Compound	Symmetry	System	Theory	Remark	Result
6-cation-layer CeO2(100) slab (fluorite, Fm-3m) in vacuum	-	with 1 HF taken up on each face per 29 Å² cell	one-shot HSE06 on r2SCAN+rVV10 orbitals and geometries	not checked against measurements; sensitive to the arrangement of H; the k-mesh can miss a band edge	energy from the valence band maximum to the vacuum level (average of both surfaces) 8.11 eV
rock-salt PbSe	Fm-3m, #225	point defect As_{Pb}	DD-RSH-CAM	-	r_min(As–Se), charge state q = +1 2.46 Å; displacement of As from the lattice site in charge state +1 0.44 Å
amorphous InGaO_x (In/Ga = 1/5)	-	O atom (bonded to 1 In and 2 Ga; 3.39 Å from the defect) at interstitial H (charge -1; as a hydroxyl; nearest metals Ga at 2.4 Å, Ga at 2.6 Å, Ga at 2.7 Å, Ga at 2.7 Å and Ga at 2.8 Å)	HSE06 on r2SCAN geometries	such values missed their lab check; a learned potential made the glass; metals trap two of the electrons, and in HSE06 such forms are almost never as stable as charge +1	¹⁷O quadrupolar coupling constant C_Q 4.27 MHz
RP Sr4Zr3O10	-	(001) film at 0% biaxial strain, space group P21/c, the ideal Ruddlesden-Popper cell's axes a ≤ b, single domain at 0 K and fixed strain	LDA	not checked against measurements; the Ruddlesden-Popper cell can't hold tilts that may lower it	out-of-plane εr between E = −1 and +1 MV/cm 20.9; out-of-plane induced polarization at 1 MV/cm 1.76 μC/cm²; stored energy density U (E = 1 MV/cm, out of plane) 0.88 J/cm³